Computed values

rev-vdW-DF2 gives a neutral Mo vacancy in 2H-MoTe2 [P63/mmc] (24-atom cell) an average outward movement of the atoms coordinating the defect site of -0.069 Å and a maximum displacement of a host atom from its unrelaxed position of 0.083 Å.
r²SCAN predicts that a neutral vacancy on the Se sublattice (V_Se) (site 4 of 4) in monoclinic ordered Ta₀.₂₅Nb₀.₇₅Se₂ [P2/m] (supercell of 24 atoms) has an average outward movement of the atoms coordinating the defect site of 0.344 Å and a maximum displacement of a host atom from its unrelaxed position of 0.418 Å.
r²SCAN gives a neutral Sc vacancy in ThSc3As4 [Pm-3m] (32-atom cell) an average outward movement of the atoms coordinating the defect site of 0.105 Å and a maximum displacement of a host atom from its unrelaxed position of 0.123 Å.
GGA-PBEsol gives a neutral vacancy on the Ni sublattice (V_Ni) in cubic MoNiSi [F-43m] (supercell of 24 atoms) an average outward movement of the atoms coordinating the defect site of -0.237 Å and a maximum displacement of a host atom from its unrelaxed position of 0.799 Å.
GGA-PBE gives neutral Si on the Co site (Si_Co) in monoclinic IrCoSi₂ [P2₁] (supercell of 32 atoms) an average outward movement of the atoms coordinating the defect site of 0.037 Å and a maximum displacement of a host atom from its unrelaxed position of 0.318 Å.
GGA-PBE gives a neutral C-on-N antisite in Hf3CN2 [P-3m1] (under +0.8% of biaxial strain in the (0001) plane ({111} on the underlying cubic axes), 24-atom cell) an average outward movement of the atoms coordinating the defect site of -0.016 Å and a maximum displacement of a host atom from its unrelaxed position of 0.021 Å.
LDA gives a neutral vacancy on the In sublattice (V_In) (site 1 of 2) in trigonal ordered In₀.₅Ga₀.₅P [P3m1] (supercell of 32 atoms) an average outward movement of the atoms coordinating the defect site of -0.292 Å and a maximum displacement of a host atom from its unrelaxed position of 0.346 Å.
r²SCAN predicts that a neutral Nb vacancy in HfNbCN [R3m] (28-atom cell) has an average outward movement of the atoms coordinating the defect site of 0.080 Å and a maximum displacement of a host atom from its unrelaxed position of 0.132 Å.
r²SCAN predicts that a neutral Y vacancy in Sc4YN5 [C2/m] (50-atom cell) has an average outward movement of the atoms coordinating the defect site of 0.122 Å and a maximum displacement of a host atom from its unrelaxed position of 0.135 Å.
GGA-PBEsol predicts that a neutral C-on-Al antisite in T2-MgAl2C2 [P-3m1] (30-atom cell) has an average outward movement of the atoms coordinating the defect site of -0.210 Å and a maximum displacement of a host atom from its unrelaxed position of 0.412 Å.
GGA-PBE predicts that a neutral O vacancy in Rb2Sn2O3 [R-3m] (28-atom cell) has an average outward movement of the atoms coordinating the defect site of -0.251 Å and a maximum displacement of a host atom from its unrelaxed position of 0.252 Å.
GGA-PBEsol predicts that a neutral O vacancy in RuO2 [P42/mnm] (24-atom cell) has an average outward movement of the atoms coordinating the defect site of -0.011 Å and a maximum displacement of a host atom from its unrelaxed position of 0.038 Å.
PBE+D3(BJ) predicts that a neutral vacancy on the Se sublattice (V_Se) in trigonal ordered HfS₁.₅Se₀.₅ [P3m1] (supercell of 24 atoms) has an average outward movement of the atoms coordinating the defect site of 0.045 Å and a maximum displacement of a host atom from its unrelaxed position of 0.046 Å.
r²SCAN gives a neutral Mg vacancy in Mg3ZnO4 [Pm-3m] (32-atom cell) an average outward movement of the atoms coordinating the defect site of 0.116 Å and a maximum displacement of a host atom from its unrelaxed position of 0.130 Å.
r²SCAN gives a neutral vacancy on the Zr sublattice (V_Zr) in C49 ZrSi₂ (supercell of 30 atoms) an average outward movement of the atoms coordinating the defect site of -0.113 Å and a maximum displacement of a host atom from its unrelaxed position of 0.184 Å.
GGA-PBEsol gives a neutral vacancy on the Ru sublattice (V_Ru) in rhombohedral RuRh [R-3m] (supercell of 32 atoms) an average outward movement of the atoms coordinating the defect site of -0.018 Å and a maximum displacement of a host atom from its unrelaxed position of 0.024 Å.
r²SCAN predicts that a neutral vacancy on the N sublattice (V_N) (next to 2 In and 4 Sc) in monoclinic ordered Sc₀.₄In₀.₄Al₀.₂N [C2/m] (supercell of 30 atoms) has an average outward movement of the atoms coordinating the defect site of -0.006 Å and a maximum displacement of a host atom from its unrelaxed position of 0.147 Å.
GGA-PBE gives neutral In on the As site (In_As) (next to 2 Ga and 2 In) in monoclinic In₂GaAsSb₂ [Pm] (supercell of 24 atoms) an average outward movement of the atoms coordinating the defect site of 0.101 Å and a maximum displacement of a host atom from its unrelaxed position of 0.141 Å.
PBE+D3(BJ) gives a neutral Se vacancy in WSe2 [P63/mmc] (under -4.5% of biaxial strain in the (0001) plane, 24-atom cell) an average outward movement of the atoms coordinating the defect site of -0.070 Å and a maximum displacement of a host atom from its unrelaxed position of 0.092 Å.
r²SCAN+D3(BJ) gives neutral S on the Ta site (S_Ta) (next to 6 S) in trigonal WTaS₃Se [P3m1] (supercell of 36 atoms) an average outward movement of the atoms coordinating the defect site of 0.125 Å and a maximum displacement of a host atom from its unrelaxed position of 0.264 Å.
r²SCAN gives neutral P on the N site (P_N) in tetragonal Ga₄NP₃ [P-4m2] (supercell of 32 atoms) an average outward movement of the atoms coordinating the defect site of 0.261 Å and a maximum displacement of a host atom from its unrelaxed position of 0.264 Å.
LDA predicts that neutral Si on the Pt site (Si_Pt) (11-fold site) in trigonal Pt₆Ge₂Si [P31m] (supercell of 27 atoms) has an average outward movement of the atoms coordinating the defect site of -0.023 Å and a maximum displacement of a host atom from its unrelaxed position of 1.145 Å.
GGA-PBE predicts that a neutral vacancy on the N sublattice (V_N) (site 8 of 8) in monoclinic ordered In₀.₂₅Ga₀.₂₅Al₀.₅N [Cm] (supercell of 32 atoms) has an average outward movement of the atoms coordinating the defect site of -0.047 Å and a maximum displacement of a host atom from its unrelaxed position of 0.232 Å.
GGA-PBEsol gives a neutral vacancy on the Pb sublattice (V_Pb) in rhombohedral ordered PbS₀.₅Se₀.₅ [R-3m] (supercell of 28 atoms) an average outward movement of the atoms coordinating the defect site of 0.119 Å and a maximum displacement of a host atom from its unrelaxed position of 0.178 Å.
r²SCAN gives a neutral vacancy on the Sn sublattice (V_Sn) (site 1 of 2) in monoclinic ordered Sn₀.₂₅Ge₀.₃₇₅Si₀.₃₇₅ [Pm] (supercell of 32 atoms) an average outward movement of the atoms coordinating the defect site of -0.483 Å and a maximum displacement of a host atom from its unrelaxed position of 1.188 Å.
GGA-PBEsol predicts that neutral Al on the Ga site (Al_Ga) (site 1 of 3) in trigonal ordered Al₀.₅Ga₁.₅NP [P3m1] (+2.4% biaxial strain in the (0001) plane, 32-atom supercell) has an average outward movement of the atoms coordinating the defect site of -0.052 Å and a maximum displacement of a host atom from its unrelaxed position of 0.058 Å.
GGA-PBEsol predicts that neutral Sb on the As site (Sb_As) in orthorhombic ordered In₀.₅Ga₀.₅As₀.₅Sb₀.₅ [Pmm2] (supercell of 32 atoms) has an average outward movement of the atoms coordinating the defect site of 0.140 Å and a maximum displacement of a host atom from its unrelaxed position of 0.142 Å.
GGA-PBEsol predicts that a neutral vacancy on the O sublattice (V_O) (site 1 of 2) in rhombohedral ordered Al₁.₅Ga₀.₅O₃ [R3] (supercell of 40 atoms) has an average outward movement of the atoms coordinating the defect site of -0.033 Å and a maximum displacement of a host atom from its unrelaxed position of 0.152 Å.
rev-vdW-DF2 predicts that a neutral Cl-on-N antisite in ReNCl4 [I4] (24-atom cell) has an average outward movement of the atoms coordinating the defect site of 0.495 Å and a maximum displacement of a host atom from its unrelaxed position of 0.588 Å.
GGA-PBEsol predicts that a neutral vacancy on the Ti sublattice (V_Ti) in hexagonal Ti₂GaAs₃ [P-6m2] (supercell of 24 atoms) has an average outward movement of the atoms coordinating the defect site of -0.183 Å and a maximum displacement of a host atom from its unrelaxed position of 0.403 Å.
GGA-PBEsol gives a neutral vacancy on the C sublattice (V_C) (next to 1 Hf and 5 Ta) in triclinic HfTaCN [P1] (supercell of 24 atoms) an average outward movement of the atoms coordinating the defect site of 0.047 Å and a maximum displacement of a host atom from its unrelaxed position of 0.103 Å.
GGA-PBE gives neutral Sb on the In site (Sb_In) (site 1 of 2) in orthorhombic InSb [Cmcm] (supercell of 24 atoms) an average outward movement of the atoms coordinating the defect site of 0.021 Å and a maximum displacement of a host atom from its unrelaxed position of 0.370 Å.